r²SCAN predicts that As5 Ga6 P1 (R3, #146) has an E_form of -0.5 eV per atom.
r2SCAN+D3(BJ)-ATM+SOC gives C2H6Mg (P2_1/c, #14) a harmonic mean of the directional hole effective masses of 3.003 m₀.
r2SCAN+rVV10 gives Al2 Ta1 Ti2 W3 (C2, #5) a DOS near E_F (about ±0.2 eV) of 1.027 states/eV per atom.
mBJ gives B3 beryllium telluride (ε_biax = +1.6% in the (111) plane, all other strains zero) a calculated smallest direct gap of 4.092 eV. Experimentally, unstrained BeTe (zinc blende, F-43m) has a smallest direct gap of 4.1 eV (300 K, optical reflection).
MACE-MPA-0 (machine-learned potential) gives Cl1 Co1 O6 Rb1 (P312, #149) (remark: without LO-TO splitting) a highest optical phonon frequency at Γ of 643 1/cm.
rSCAN predicts that Pt2 Ta1 (Immm, #71) has a calculated energy band gap of 0.0 eV.
DSH gives Ruddlesden-Popper barium orthostannate (applied [110]–[001] shear of +4.5%) (remark: doubtful: differences from other cells or methods may come from unequal k-meshes, smearings or other settings) a calculated smallest direct gap of 5.942 eV.
r²SCAN gives Ga5 Ge1 Y4 (C2/m, #12) an average volume per atom of 22 A^3/atom.
SCAN gives Cr1 Ge1 Mn1 V1 (F-43m, #216) (remark: doubtful) a DOS near E_F (about ±0.2 eV) of 0.552 states/eV per atom, an average electron speed at the Fermi level of 2.474 10⁵ m/s, a spin polarisation in the vicinity of the Fermi level of -99.79 % and a largest atomic spin magnetic moment of 1.767 μB.
DFT-LDA predicts that Au1 La2 Li1 O2 S2 (P-4m2, #115) has a harmonic mean of the directional hole effective masses of 0.567 m₀.
GGA-PBEsol gives Mn1 Se4 Si1 Tl2 (I-42m, #121) an average electron effective mass of 0.31 m₀.
SCAN predicts that As1 Bi2 O8 V1 (I-4, #82) has an average electron effective mass of 2.18 m₀.